Formula & Case & Method & Remark & Result \\
\hline
bare (100) face of Si with tilted dimers in p(2×2) periodicity & one impact of a neutral 35 eV Ar atom, target at 0 K, bombarded at normal incidence, line of incidence 1.79 Å from Si in the surface plane and 0.84 Å from Si 1.4 Å beneath it, depth zero at the highest host atom, negative on the vacuum side & r2SCAN molecular dynamics & one trajectory, not a mean & r(projectile–nearest atom) at t = 1 fs 3.77 Å; r(projectile–nearest atom) at t = 6 fs 3.21 Å; r(projectile–nearest atom) at t = 11 fs 2.70 Å; r(projectile–nearest atom) at t = 16.1 fs 2.29 Å; r(projectile–nearest atom) at t = 21.3 fs 2.04 Å; r(projectile–nearest atom) at t = 26.9 fs 1.82 Å \\
pristine Pt(111) & one impact of a neutral 6.8 eV Xe atom, incidence angle 45° from the surface normal, impact parameters 0.88 and 1.29 Å to two top-layer Pt atoms, slab at 0 K, depth measured from the topmost host atom, positive inward & r2SCAN molecular dynamics & one trajectory, not a mean & r(projectile–nearest atom) at t = 119.5 fs 2.14 Å; r(projectile–nearest atom) at t = 143 fs 2.46 Å; r(projectile–nearest atom) at t = 202.8 fs 3.42 Å; r(projectile–nearest atom) at t = 232.1 fs 3.62 Å; r(projectile–nearest atom) at t = 261.4 fs 3.93 Å; r(projectile–nearest atom) at t = 320.4 fs 4.79 Å \\